Simulation summary

1. K2Bi3Sc2TiOs3O18 [P3]: hybrid DFT (HSE06) computed band gap 1.44 eV
2. monoclinic VFeCaO5 [C2/c, no. 15]: r²SCAN+U computed band gap 2.10 eV
3. orthorhombic SnYSr2N3 [Pnma, no. 62]: DFT (r2SCAN) computed band gap 1.59 eV
4. BaBi2O6 [P-31m]: DFT (r2SCAN) computed band gap 1.90 eV; vs lab value: band gap 1.93 eV (PbSb2O6 type)
5. rhombohedral MgAl2C4N8 [R-3m, no. 166]: DD-RSH-CAM computed band gap 4.91 eV
6. YNi2Au3 [Pca21]: DFT (r2SCAN) computed band gap 0.00 eV
7. orthorhombic CoCuGeO4 [Imma, no. 74]: r²SCAN+U+rVV10 computed band gap 1.50 eV
8. NiFe4W3O16 [C2]: r²SCAN+U computed band gap 1.70 eV
9. triclinic NbAsS5 [P-1, no. 2]: r²SCAN+rVV10 computed band gap 1.41 eV
10. NaLiMg2P2 [F-43m]: r²SCANh computed band gap 2.44 eV
11. orthorhombic Os4Ge3 [Pnma, no. 62], no spin: DFT (r2SCAN) computed band gap 0.00 eV
12. Ca2TeBr2 [P-3m1]: r²SCAN+rVV10 computed band gap 2.89 eV